First-principles data

Q: What does r2SCAN give for Zr5Zn4Ga(110) (space group P4/mmm, tetragonal) (8.7 Å film) (remark: doubtful: it includes the strain energy of another functional's geometry)?
A: The γ_surf is 1.6 J m⁻².

Task: estimate the HSE06 result for FeTi2Si2(010) (space group C2/m, monoclinic) (3.7 Å film) (remark: doubtful: it includes the strain energy of another functional's geometry).
Answer: γ_surf 2.6 J m⁻²

Q: What does HSE06 give for Li2BaMg2Si2(10-10) (space group R-3m, rhombohedral) (6.5 Å film) (remark: doubtful: it includes the strain energy of another functional's geometry)?
A: The γ_surf is 1.0 J m⁻².

Q: What does optB88-vdW give for Ag2Cu3In(010) (space group Cm, monoclinic) (7.6 Å film) (remark: doubtful: it includes the strain energy of another functional's geometry)?
A: The γ_surf is 1.3 J m⁻².

Task: estimate the PBEsol result for Ba2InTe4(001) (space group P2_1/m, monoclinic) (9.3 Å film).
Answer: γ_surf 0.3 J m⁻²

Task: estimate the r2SCAN result for the (11-20) surface of RuCo3 (space group P-6m2) (5.1 Å film) (remark: doubtful: it includes the strain energy of another functional's geometry).
Answer: γ_surf 2.5 J m⁻²

Task: estimate the PBEsol result for wurtzite MnTe(11-20) (6.6 Å film) (remark: not the ground state).
Answer: γ_surf 0.4 J m⁻²

Q: What does BLYP give for ZrPd6Au2(100) (space group C2/m, monoclinic) (8.4 Å film) (remark: doubtful: it includes the strain energy of another functional's geometry)?
A: The γ_surf is 1.0 J m⁻².

Task: estimate the HSE06 result for NbW(110) (space group P4/nmm, tetragonal) (11.2 Å film) (remark: doubtful: it includes the strain energy of another functional's geometry).
Answer: γ_surf 3.7 J m⁻²

Q: What does PBEsol give for Mn3Ni(0001) (space group P6_3/mmc, hexagonal) (5.9 Å film) (remark: doubtful)?
A: The γ_surf is 3.3 J m⁻².

Q: What does r2SCAN+D3(BJ)-ATM give for Y3CuAl5(10-10) (space group P-62m, hexagonal) (18.1 Å film)?
A: The γ_surf is 1.5 J m⁻².

Task: estimate the MS1 result for the (100) surface of MgPbSe2 (space group C2/m) (16.2 Å film) (remark: doubtful: it includes the strain energy of another functional's geometry).
Answer: γ_surf 0.5 J m⁻²